DFT results

Formula & Space group & Method & Remark & net magnetization [Bohr magnetons per atom] \\
\hline
PbHfO4 & Cmmm & r2SCAN+rVV10 & - & 0.00 \\
Ta24BeBa5O66 & P3 & DFT-r2SCAN & - & 0.00 \\
RhSiP & Pmn21 & DFT-r2SCAN & - & 0.00 \\
Sn3Pb7Au3Pt7Zr6Sc3Th & R3m & r2SCAN+rVV10 & - & 0.00 \\
Ir3Ru2B3 & P3m1 & DFT-r2SCAN & - & 0.00 \\
TaPb2F9 & P213 & r2SCAN+rVV10 & - & 0.00 \\
Ni3Ge2 & Cmcm & DFT-r2SCAN & - & 0.00 \\
Hf6Ge5 & Ibam & DFT-r2SCAN & - & 0.00 \\
Ru3Nb2Ge2 & R3m & DFT-r2SCAN & - & 0.00 \\
Al2Ti6O & Fm-3m & DFT-r2SCAN & - & 0.00 \\
NaLa4Pd15 & R-3m & DFT-r2SCAN & the magnetic order is undecided & 0.03 \\
Ta13Fe2 & Pnnm & DFT-r2SCAN & - & 0.00 \\
Ta4Sr3O12F2 & R-3m & DFT-r2SCAN & - & 0.00 \\
CuNdS2 & P21/c & DFT-r2SCAN & 4f moments left out & 0.00 \\
Ti7Hf3GdPO24 & P1 & DFT-r2SCAN & the magnetic order is undecided & 0.19 \\
Ta2Zr2C3N & I4/mmm & DFT-r2SCAN & - & 0.00 \\
Sn11Li8SBr32 & C2/m & HSEsol & - & 0.00 \\
cinnabar (HgS) & P3221 & r2SCAN+rVV10 & - & 0.00 \\
MoTaSr2O6 & I4/m & r2SCAN+U & - & 0.00 \\
Ta7AuBiLa7O32 & P1 & r2SCANh & - & 0.00 \\
Rh2TcTi3 & P4/mmm & DFT-r2SCAN & - & 0.00 \\
IrW3B3 & Cmcm & DFT-r2SCAN & - & 0.00 \\
Zn11Cs8GeS16 & P1 & DFT-r2SCAN & - & 0.00 \\
HfBeTe & P63/mmc & r2SCAN+rVV10 & - & 0.00 \\
Ni3In2Ge & P6/mmm & DFT-r2SCAN & the magnetic order is undecided & 0.08 \\
Zn6O5F2 & I-4m2 & DFT-r2SCAN & - & 0.00 \\
Al6As4S3 & Cmc21 & r2SCAN+rVV10 & - & 0.00 \\
TcAlSi23O47 & P1 & DFT-r2SCAN & the magnetic order is undecided & 0.06 \\
V2BaO6 & Pbcn & DFT-r2SCAN & - & 0.00 \\
CsBiO2 & C2/c & r2SCAN+rVV10 & - & 0.00 \\
MoTiN2 & P-6m2 & DFT-r2SCAN & - & 0.00 \\
Hg6GeS8 & P-42m & r2SCAN+rVV10 & - & 0.00 \\